Simulation summary

## silver tantalum sulfide (Ag3TaS4) (space group P-43m)
HSE results
E_form: -0.61 eV atom⁻¹

## iridium beryllium silicide (Ir7Be4Si3) (space group R-3m)
r²SCAN results
E_form: -0.74 eV atom⁻¹

## Tl2BaCdBr2F4 (space group P4/nmm)
r2SCAN+rVV10 results
average volume per atom: 22.0 A^3/atom

## YSi3 (space group Cmcm)
r2SCAN+rVV10 results
average volume per atom: 18.9 A^3/atom

## zirconium aluminum nitride (Zr4AlN2) (space group Cmcm)
r²SCAN results
elongation of the equilibrium crystal habit: 1.07
Wulff shape flatness: 1.02
largest {hkl} Wulff area fraction: 34 %
mean surface energy of the equilibrium morphology: 1.89 J/m^2
ΔE_f (5 nm particle): -1.048 eV atom⁻¹
Wulff shape sphericity Ψ: 0.94

## Rb2ScAl9C2Se12 (space group P-4m2), (101) surface
r²SCAN results
γ_surf: 0.76 J/m^2

## potassium bismuth oxide (KBiO2) (space group C2/c)
a learned potential, on slabs that it relaxed and DFT didn't results
⟨γ⟩_Wulff (MLIP-relaxed slabs, not DFT-relaxed): 0.40 J/m^2
percentage area of the dominant form in the equilibrium habit, from slabs optimised with a machine-learned interatomic potential and not DFT: 29 %
flatness of the Wulff polyhedron based on surface slabs relaxed only with a machine-learned force field: 1.33
elongation of the equilibrium crystal shape from slabs relaxed with a machine-learned potential rather than DFT: 1.27
Wulff shape sphericity (MLIP-relaxed slabs, no DFT relaxation): 0.89

## sodium lithium beryllium oxide (NaLiBe3O4) (space group C2/m)
r²SCAN results
average volume per atom: 9.0 A^3/atom

## ZrWSi (space group P4/nmm), (001) surface
r²SCAN results
γ_surf: 2.01 J/m^2

## HfPdGe (space group F-43m), (331) surface
r²SCAN results
remark: may be polar
γ_surf: 2.11 J/m^2

## Ca3SbO (space group Pm-3m), (211) surface
r2SCAN+rVV10 results
γ_surf: 0.50 J/m^2

## AgInTe2 (space group I-42d), neutral Ag vacancy, Ag-rich
r²SCAN results
formation energy E_f: 0.56 eV

## Li5Bi4S9 (space group I4/mmm), (110) surface
r2SCAN+rVV10 results
γ_surf: 0.41 J/m^2

## scandium nickel arsenide (ScNi4As2) (space group P42/mnm), (301) surface, without spin polarization
r²SCAN results
E_vac − E_F: 4.32 eV

## Ni5GeBi (space group I4/mmm)
LDA results
average volume per atom: 12.4 A^3/atom

## TlVSiO5 (space group P3121)
r2SCAN+rVV10 results
mass density: 4.64 g/cm³
energy above the lowest-energy combination of other phases: 64 meV per atom
cohesive energy per atom: 5.70 eV atom⁻¹

## palladium mercury antimonide (Pd5Hg2Sb) (space group P4/mmm)
r²SCAN results
bulk modulus B_0: 143 GPa

## Li4CaMg2Si2N6 (space group P-1)
HSEsol results
net spin moment: 0.00 μB per atom

## Rh-Ga-Al compound RhGaAl2 (space group P63/mmc)
r²SCAN results
net spin moment: 0.00 μB per atom

## Ti-Mo-Tc compound Ti3Mo2Tc2 (space group Cmcm), (010) surface
r²SCAN results
E_vac − E_F: 4.43 eV

## uranium scandium antimonide (U3ScSb5) (space group P63/mcm)
r2SCAN+rVV10 results
mass density: 9.73 g/cm³
energy above the lowest-energy combination of other phases: -33 meV per atom
cohesive energy per atom: 4.79 eV atom⁻¹
D(E_F): 0.59 per eV per atom

## gallium aluminum oxide (GaAl3O6) (space group R3)
r²SCAN results
ε_elec from r2SCAN: 3.28

## K4(SO4)Te (space group Pmc21)
HSE results
computed lowest direct bandgap: 3.33 eV
mass density: 2.71 g/cm³
energy above the lowest-energy combination of other phases: 19 meV per atom

## CsScThBTe2 (space group P3m1)
r²SCAN results
shear elastic modulus: 22 GPa
E: 57 GPa